First-principles data

amorphous Hf0.84Mg0.16Ox by r²SCAN+rVV10 (remark: a learned potential made the glass) => density 8.858 g/cm³, Young's modulus 147 GPa, mean coordination of the cations 6.16, mean bond length 2.093 Å, formation energy -3.63 eV/atom
amorphous Ge84Ba16 oxide by r²SCAN+rVV10 (remark: a learned potential made the glass) => density 4.356 g/cm³, Young's modulus 52.4 GPa, mean coordination of the cations 4.83, mean bond length 2.045 Å, formation energy -1.95 eV/atom
amorphous As26Ge22P14Se38 by r²SCAN with HSE06's shift (remark: a learned potential made the glass; this method failed a lab check: Tauc gap, between like materials) => computed Tauc gap 1.12 eV
amorphous Si-S-Se (30 at.% S and 20 at.% Se, balance Si) by r²SCAN with HSE06's shift (remark: a learned potential made the glass; this method failed a lab check: Tauc gap, between like materials) => computed Tauc gap 2.07 eV
amorphous Ni68Y26Ti6 by DFT-r2SCAN (remark: a learned potential made the glass) => density 7.091 g/cm³, mean coordination 11.5, mean bond length 2.760 Å, formation energy -0.260 eV/atom
amorphous Al0.69Ta0.31O1.81 by r²SCAN with HSE06's shift (remark: a learned potential made the glass) => computed Tauc gap 4.96 eV, refractive index at 633 nm 1.861
amorphous Si76La24 oxide by a learned potential => density 3.226 g/cm³, number density 66.02 atoms/nm³, mean coordination of the cations 4.654
amorphous Hf0.64Mg0.3Al0.06O1.67 by DFT-r2SCAN (remark: a learned potential made the glass) => static dielectric constant 16.0
amorphous Co74Hf15B11 by DFT-r2SCAN (remark: a learned potential made the glass) => density 10.13 g/cm³, mean coordination 12.1, mean bond length 2.542 Å, formation energy -0.0608 eV/atom
amorphous Zr0.57Hf0.33Nb0.1O2.05 by r²SCAN+rVV10 (remark: a learned potential made the glass) => density 6.561 g/cm³, Young's modulus 130 GPa, mean coordination of the cations 6.30, mean bond length 2.106 Å, formation energy -3.58 eV/atom
amorphous Si70Mg30 oxynitride with 44% N by DFT-r2SCAN (remark: a learned potential made the glass) => static dielectric constant 7.96
amorphous Se0.6Sb0.34Ge0.06 by r²SCAN with HSE06's shift (remark: a learned potential made the glass) => refractive index at 1550 nm 3.156
amorphous Hf0.51Al0.23Si0.21Ta0.05O1.91 by r²SCAN with HSE06's shift (remark: a learned potential made the glass) => computed Tauc gap 5.51 eV, refractive index at 633 nm 1.878
amorphous Si78Y22 oxynitride with 7% N by DFT-r2SCAN (remark: a learned potential made the glass) => computed gap with tail states 4.13 eV
amorphous silicon-carbon-hydrogen (14 at.% Si, 71 at.% C and 15 at.% H, density 2.812 g/cm³) by r²SCAN+rVV10 (remark: a learned potential made the glass) => Young's modulus 352 GPa, mean coordination 3.71, mean bond length 1.658 Å, formation energy 0.469 eV/atom, pressure 14 GPa
amorphous Ta81Sr12Mg7 oxide by r²SCAN+rVV10 (remark: a learned potential made the glass) => density 7.282 g/cm³, Young's modulus 89.7 GPa, mean coordination of the cations 5.90, mean bond length 2.069 Å, formation energy -3.08 eV/atom
amorphous Ta0.36Zr0.33Hf0.31O2.18 by r²SCAN with HSE06's shift (remark: a learned potential made the glass) => computed Tauc gap 4.84 eV, refractive index at 633 nm 2.133
amorphous hafnium lanthanum oxynitride (Hf0.85La0.15O1.424N0.334) by r²SCAN+rVV10 (remark: a learned potential made the glass) => density 8.943 g/cm³, Young's modulus 130 GPa, mean coordination of the cations 6.18, mean bond length 2.184 Å, formation energy -3.32 eV/atom
amorphous Sn0.5Al0.37Zn0.13O1.69 by r²SCAN with HSE06's shift (remark: a learned potential made the glass) => refractive index at 633 nm 1.935
amorphous silicon calcium yttrium oxynitride (Si0.62Ca0.32Y0.06O0.708N0.628) by r²SCAN+rVV10 (remark: a learned potential made the glass) => density 3.027 g/cm³, Young's modulus 118 GPa, mean coordination of the cations 4.79, mean bond length 2.057 Å, formation energy -2.28 eV/atom
amorphous Si52B28Ge10Mg10 oxide by r²SCAN+rVV10 (remark: a learned potential made the glass) => density 2.327 g/cm³, Young's modulus 50.6 GPa, mean coordination of the cations 3.79, mean bond length 1.628 Å, formation energy -2.70 eV/atom
amorphous Te0.58Se0.22Ge0.2 by r²SCAN with HSE06's shift (remark: a learned potential made the glass) => refractive index at 1550 nm 3.974
amorphous Zr81Al13Sc6 oxynitride with 50% N by r²SCAN+rVV10 (remark: a learned potential made the glass) => density 5.234 g/cm³, Young's modulus 143 GPa, mean coordination of the cations 5.69, mean bond length 2.132 Å, formation energy -2.56 eV/atom
amorphous Hf0.72La0.18Al0.1O1.86 by r²SCAN with HSE06's shift (remark: a learned potential made the glass) => computed Tauc gap 5.56 eV, refractive index at 633 nm 2.036